Computed values

Ga2NP [P3m1, No. 156], P-site S (SP), 1 in 9 | GGA-PBEsol | substitution energy E_sub -0.73 eV
PtHfS2Se2 [Pm, No. 6], neutral Hf vacancy (VHf), 24-atom cell, from the pure elements | PET-OMAD-S (machine-learned potential) (remark: doubtful: it includes the strain energy of another functional's geometry) | E_f 7.34 eV
GaInNAs [R3m, No. 160], (11-20) slab, 5.4 Å film | r²SCAN | E_surf 0.19 J m⁻²
PdPtSi [P-62m, No. 189], (10-10) slab, 16.8 Å film | GGA-PBE | E_surf 1.53 J m⁻²